An As atom (bonded to 2 H and C, and to Cu of the surface) of intact adsorbed AsH2(tBu) on clean Cu(111) (adsorbate coverage of 1.14 per nm²) was studied in r2SCAN+rVV10, where its As-H bond distance equals 1.51 angstrom, its As-C bond distance equals 2.01 angstrom, its distance from adsorbate As to the bonded surface Cu atom equals 2.35 angstrom and its perpendicular height above the outermost heavy atom of the adsorbate-free substrate equals 2.4 angstrom.